Calculated properties

Within r2SCAN+rVV10, a free-standing (111) film of 5 cation layers cut from cubic P-43m HfO2 (with 2 H2O taken up on each face per 44 Å² cell) (remark: not checked against measurements; the film left that phase as it relaxed, and what it became depends on the search; sensitive to the arrangement of H) is found to have a mean bond length of O bound to 3 cations (at the face with the lower vacuum level) of 2.12 Å, a mean Bader charge of O bound to 3 cations (at the face with the lower vacuum level) of -1.33 e, a mean bond length of O bound to 4 cations (at the face with the lower vacuum level) of 2.24 Å, a mean Bader charge of O bound to 4 cations (at the face with the lower vacuum level) of -1.35 e, a mean bond length of OH bound to 1 cation (at the face with the lower vacuum level) of 2.01 Å and a mean Bader charge of OH bound to 1 cation (at the face with the lower vacuum level) of -0.66 e.
Within r2SCAN+rVV10, an m-Hf0.5Zr0.5O2 (001) slab in vacuum (P21/c, 6 cation layers) (alternating Hf and Zr planes, 4 H2O adsorbed per 27 Å² cell on each surface) (remark: not checked against measurements; some molecules are loosely bound and turn easily; sensitive to the arrangement of H) is found to have a mean bond length of O bound to 3 cations (at the face with the lower vacuum level) of 2.09 Å, a mean Bader charge of O bound to 3 cations (at the face with the lower vacuum level) of -1.30 e, a mean bond length of OH bound to 1 cation (at the face with the lower vacuum level) of 2.21 Å, a mean Bader charge of OH bound to 1 cation (at the face with the lower vacuum level) of -0.71 e, a mean bond length of OH bound to 2 cations (at the face with the lower vacuum level) of 2.13 Å and a mean Bader charge of OH bound to 2 cations (at the face with the lower vacuum level) of -0.68 e.
a vacuum-separated ZrO2 (001) slab containing 6 cation planes and constructed from the non-centrosymmetric orthorhombic structure (space group Pca2_1) (polar c axis, 27 Å² surface cell with 3 H2O adsorbed per face and 1 H⁺ moved from the P+ face to the P− face) was studied in r2SCAN+rVV10 (remark: not checked against measurements), where its mean bond length of O bound to 3 cations (at the polarization's negative face) equals 2.12 Å, its mean Bader charge of O bound to 3 cations (at the polarization's negative face) equals -1.33 e, its mean bond length of OH bound to 1 cation (at the polarization's negative face) equals 2.17 Å, its mean Bader charge of OH bound to 1 cation (at the polarization's negative face) equals -0.68 e, its mean bond length of OH bound to 2 cations (at the polarization's negative face) equals 2.18 Å and its mean Bader charge of OH bound to 2 cations (at the polarization's negative face) equals -0.68 e.
Within r2SCAN+rVV10, a theta-Al2O3 (001) slab model (space group C2/m, 6 cation layers, no substrate) (indices based on a 11.8 × 2.9 × 5.6 Å unit cell, 2×1 supercell, coverage of 3 H2O per 34 Å² on each side) (remark: not checked against measurements; some molecules are loosely bound and turn easily; sensitive to the arrangement of H) is found to have a mean bond length of O bound to 3 cations (at the face with the higher vacuum level) of 1.79 Å, a mean Bader charge of O bound to 3 cations (at the face with the higher vacuum level) of -1.66 e, a mean bond length of O bound to 4 cations (at the face with the higher vacuum level) of 1.93 Å, a mean Bader charge of O bound to 4 cations (at the face with the higher vacuum level) of -1.68 e, a mean bond length of OH bound to 1 cation (at the face with the higher vacuum level) of 1.74 Å and a mean Bader charge of OH bound to 1 cation (at the face with the higher vacuum level) of -0.81 e.